DFT results

| crystal | symmetry | theory | calculated band gap [eV] |
|---|---|---|---|
| HfTiSnS6 | R3 | HSE06+D3(BJ) | 1.0 |